Simulation summary

## an isolated pair of neutral C and Sc atoms, lowest electronic state found, spin-unrestricted
scalar-relativistic r2SCAN results
difference between the numbers of majority- and minority-spin electrons at 0.1 Å: 3
difference between the numbers of majority- and minority-spin electrons at 0.125 Å: 3
difference between the numbers of majority- and minority-spin electrons at 0.2 Å: 3
difference between the numbers of majority- and minority-spin electrons at 0.25 Å: 1
difference between the numbers of majority- and minority-spin electrons at 0.3 Å: 1
difference between the numbers of majority- and minority-spin electrons at 0.35 Å: 1

## isolated neutral Br–Os atom pair, lowest unrestricted SCF solution located
scalar-relativistic r2SCAN results
difference between the numbers of majority- and minority-spin electrons at 1.4 Å: 1
difference between the numbers of majority- and minority-spin electrons at 1.5 Å: 3
difference between the numbers of majority- and minority-spin electrons at 1.6 Å: 3
difference between the numbers of majority- and minority-spin electrons at 1.8 Å: 3
difference between the numbers of majority- and minority-spin electrons at 2 Å: 3
difference between the numbers of majority- and minority-spin electrons at 2.2 Å: 3

## an isolated pair of neutral Rb and Rh atoms, lowest electronic state found, spin-unrestricted
scalar-relativistic r2SCAN results
difference between the numbers of majority- and minority-spin electrons at 1.5 Å: 0.00
difference between the numbers of majority- and minority-spin electrons at 1.6 Å: 0.00
difference between the numbers of majority- and minority-spin electrons at 1.8 Å: 0.00
difference between the numbers of majority- and minority-spin electrons at 2 Å: 0.00

## isolated neutral He–Sn atom pair, lowest unrestricted SCF solution located
scalar-relativistic r2SCAN results
difference between the numbers of majority- and minority-spin electrons at 1.4 Å: 2
difference between the numbers of majority- and minority-spin electrons at 1.5 Å: 2
difference between the numbers of majority- and minority-spin electrons at 1.6 Å: 2
difference between the numbers of majority- and minority-spin electrons at 1.8 Å: 2
difference between the numbers of majority- and minority-spin electrons at 2 Å: 2
difference between the numbers of majority- and minority-spin electrons at 2.2 Å: 2